compound	case	theory	remark	quadrupole coupling C_Q of ¹⁷O [MHz]
low-density amorphous structure of InGaZnO<sub>4</sub> at 4.75 grams per cubic centimetre	O atom (bonded to 1 In, 1 Ga and 2 Zn; 3.34 Å from the defect) at an O vacancy holding one H (charge -1; as H on metal; the missing O was bonded to 1 Ga and 2 Zn; nearest metals Ga at 1.8 Å, Zn at 2.3 Å, Zn at 2.7 Å, In at 3.1 Å and Ga at 3.8 Å)	LAK on r2SCAN geometries	such values missed their lab check; a learned potential made the glass; metals trap two of the electrons, and in HSE06 such forms are almost never as stable as charge +1	2.66